Computed values

| Compound | Space group | System | Theory | Result | experiment |
|---|---|---|---|---|---|
| MnCoGa | P3m1 | - | r2SCAN, from the optical spectrum | conduction-electron plasma energy 2.53 eV | - |
| Au3 P2 Rb3 | R3̄m, no. 166 | - | PBEsol, with HSE06's band energies | percentage of hole resistivity due to acoustic phonon scattering (rounded to the nearest 5%) 5 %; hole momentum relaxation time 5 fs; μh along c (tetragonal, trigonal or hexagonal) 12 cm² V⁻¹ s⁻¹; mobility of holes along the most favourable axis, computed using full matrix elements 12 cm² V⁻¹ s⁻¹; thermopower magnitude at a hole density of 10¹⁸ cm⁻³ from the same model 560 μV K⁻¹; hole density-of-states effective mass (HSE06 bands) 2.22 m_e | - |
| Al2 Mo3 Nb3 | R32, no. 155 | - | r²SCAN | volume per atom 16.2 Å³ per atom | - |
| O2 Sc2 Sr1(001) surface | I4/mmm, no. 139 | - | r2SCAN+rVV10 | E_surf 0.81 J/m2 | - |
| O5 Y2 Zr1(310) surface | C2/c, no. 15 | - | r²SCAN | E_surf 0.90 J/m2 | - |
| Co4 Ga3 Ti1(116) surface | I4/mmm, no. 139 | - | r²SCAN | E_surf 2.19 J/m2 | - |
| β-ZnMoO₄ | - | - | r2SCAN+rVV10 | calculated VBM–CBM gap 2.48 eV | band gap = 3.22 eV (wolframite) |
| Mn1 Pd1 Sb6 | C2/m, no. 12 | - | r2SCAN+DMFT at 600 K with a fixed double counting, paramagnetic, with an assumed rate for phonons | DMFT resistivity at 600 K 193 μΩ·cm; thermopower at 600 K from DMFT 10.1 μV K⁻¹ | - |
| Ga1 Sc2 Te1 | Cmcm, no. 63 | temperature: 300, grain: 20, mass of: Sc, mass: 167.3 | Boltzmann equation in the hybrid HSE06, with Sc's mass set to 167.3 | mean frequency-normalised phonon broadening at 300 K from HSE06 Boltzmann transport with one element's atomic mass artificially changed 1.12 %; off-diagonal share of the phonon thermal conductivity at 300 K in an HSE06 BTE calculation with the mass of one atomic species changed 2.25 %; 4ph share of the total scattering rate of heat-carrying phonons at 300 K (HSE06 phonon BTE, mass substitution on one element) 9.0 %; median mean free path for heat conduction at 300 K from the phonon Boltzmann equation with HSE06 and a modified mass for one element 25.8 nm | - |
| Ba3 In4 Pt4 | I4̄3m, no. 217 | - | r²SCAN | volume per atom 27.5 Å³ per atom | - |
| β-VO(SO₄) | - | - | r2SCAN+rVV10 | largest atomic magnetic moment 0.72 Bohr magnetons; μ0M 0.00 T; energy gain of the FM state over the most stable alternative spin configuration -3 meV per magnetic atom | - |
| PtInGe | F-43m | (331) surface | r²SCAN | E_surf 0.91 J/m2 | - |
| Ba2 Ga1 Sn3 | Cm, no. 8 | - | Eliashberg theory (on r2SCAN's linear response, with PBEsol's spin-orbit correction) | ξ_clean (r²SCAN, incl. spin-orbit coupling correction, if any) 236 nm; λep⟨(ħω)²⟩ in r²SCAN, including any correction for spin–orbit coupling 62 meV²; logarithmic average phonon frequency ω_log 8.6 meV | - |
| tetragonal ZrOS | - | - | r²SCAN | κL along a at 300 K (BTE, r2SCAN) 19.01 W/(m·K); κph(300 K) parallel to b from the Peierls–Boltzmann equation at the r²SCAN level 19.01 W/(m·K); lattice thermal conductivity along [001] at 300 K obtained by solving the BTE with r2SCAN force constants 10.44 W/(m·K); phonon mean free path at 50% cumulative lattice thermal conductivity at 300 K (BTE, r2SCAN) 18.5 nm; isotopically pure average lattice thermal conductivity at 300 K (r2SCAN, BTE) 16.57 W/(m·K); fractional four-phonon contribution to the inverse lifetime of heat-carrying phonons at 300 K from Boltzmann transport theory at the r2SCAN level 3.5 % | - |
| Cd4 Hg1 S5 | I4̄, no. 82 | temperature: 600, bands: hse06, doping: 21 | r2SCAN's bands fitted to HSE06's (with spin-orbit coupling) | bandgap of the input band structure (HSE06 with spin-orbit coupling, negative if the bands overlap) 1.72 eV | - |
| Bi2 O1 Se2(001) surface | P4/nmm, no. 129 | - | r2SCAN+rVV10 | VBM depth below vacuum 5.36 eV | - |
| Cd3 Te4 Zn1(102) surface | I4̄2m, no. 121 | - | r2SCAN+rVV10 | VBM depth below vacuum 5.49 eV | - |
| Sc3GeSe2 | Immm | - | phonons alone in r2SCAN, at 300 K | electron mean free path λ at 300 K (r2SCAN, with any SOC correction) 10.3 nm; phonon-limited electrical resistivity at 300 K 19.64 μΩ·cm | - |
| Cd1 Er4 S2 | Cmcm, no. 63 | - | r2SCAN with the coupling to phonons | electronic heat capacity coefficient γel (r2SCAN functional) 13.41 mJ/(mol K²) | - |
| Ca1 Co1 N2 Sr1 | C2/m, no. 12 | - | r²SCAN | D_calc 4.32 g/cc; E_hull (compound itself excluded from the hull) 69 meV/atom; cohesive energy Ec 4.32 eV/atom | - |
| As1 Ge2 Hg2 P3 | C2, no. 5 | - | HSE | calculated minimum vertical gap between the valence and conduction bands 0.49 eV | - |
| Al1 Pt1 Sc1 | Pnma, no. 62 | - | r²SCAN | B0 136 GPa | - |
| Ga2SiTe | I-42d | - | r2SCAN with the gap of HSE06, with independent particles | film extinction coefficient at 248 nm 3.11; film n at 248 nm 2.30 | - |
| MgHgZn2Se4 | I-42m | - | r²SCAN | κL along a at 300 K (BTE, r2SCAN) 2.86 W/(m·K); κph(300 K) parallel to b from the Peierls–Boltzmann equation at the r²SCAN level 2.86 W/(m·K); lattice thermal conductivity along [001] at 300 K obtained by solving the BTE with r2SCAN force constants 2.34 W/(m·K); phonon mean free path at 50% cumulative lattice thermal conductivity at 300 K (BTE, r2SCAN) 38.5 nm; isotopically pure average lattice thermal conductivity at 300 K (r2SCAN, BTE) 2.74 W/(m·K); fractional four-phonon contribution to the inverse lifetime of heat-carrying phonons at 300 K from Boltzmann transport theory at the r2SCAN level 22.0 % | - |